Simulation summary

PBEsol ΔSCF on r²SCAN+rVV10 geometries predicts that a surface Hf atom (bonded to 6 O, and to N of the adsorbate; 1.1 Å below the adsorbate-free surface's top heavy atom) beside intact adsorbed aniline on hydroxylated (001) face of monoclinic-phase HfO$_2$ bearing 7.6 bridging OH groups per square nanometer (areal coverage of 0.95 per square nanometer) (remark: its lab check passed, but had no case like this; its calibration, in a metal, may not carry over; less sure for a transition metal in a compound) has a Hf 4f7/2 BE (vs. E$_{vac}$ of the adsorbate-free surface, one-point calibration to experiment) of 20.88 eV.